Calculated properties

r²SCAN run on NbMoAs2S4 [P21/c] finished: crystallographic density Dx = 4.67 g/cm3, energy relative to competing phases = 36 meV/atom, cohesive energy (E_coh) = 4.49 eV/atom, total DOS at the Fermi energy = 0.32 per eV per atom